Formula & System & Functional & Au–Cl bond length (avg.) [Å] & Hydrogen-bond number N_HB (donor: solute, acceptor: outer waters) & Total number of HBs accepted from the outer solvating waters \\
\hline
aqueous species AuCl₄⁻ & singlet square-planar complex & B3LYP-D4/C-PCM with 12 explicit outer waters & 2.333 & 0.00 & 4 \\